| formula | space group | theory | remark | average distance from the Cd site to its 4 nearest neighbors [Å] |
|---|---|---|---|---|
| CuCdO2 | P3m1, No. 156 | DFT (LDA) | doubtful | 2.129 |
| ordered Mg0.375Cd0.625O | Pm, No. 6 | DFT-PBEsol | - | 2.191 |
| ordered Hg0.5Cd0.5S | Cm, No. 8 | DFT-PBE | - | 2.570 |
| ordered Hg0.125Cd0.875S0.75Se0.25 | Cm, No. 8 | DFT-PBE | - | 2.597 |
| ordered CdSn0.5Si0.5N2 | Pc, No. 7 | DFT-PBE | - | 2.307 |
| ordered CdS0.5Se0.5 | Cm, No. 8 | DFT-PBEsol | - | 2.582 |
| PbCdSeTe | R3m, No. 160 | PBE+D3(BJ) | doubtful | 2.813 |
| ordered Cd0.25Zn0.75O | Cm, No. 8 | DFT-PBEsol | - | 2.160 |